Simulation summary

Within r2SCAN, a Zn atom (bonded to 4 O; 3.93 Å from the defect) at an O vacancy (charge 0; the missing O was bonded to 1 Ga and 3 Zn; nearest metals Zn at 1.7 Å, Zn at 1.8 Å, Ga at 1.8 Å, Zn at 2.6 Å and In at 3.4 Å) in glassy InGaZnO4 (remark: not checked against measurements; a learned potential made the glass; with the core hole its sign may differ) is found to have an initial-state contribution to the Zn 1s binding energy shift from the average over Zn atoms in the defect-free film of -0.45 eV and a defect-induced initial-state shift in the Zn 1s binding energy of the same atom of -0.14 eV.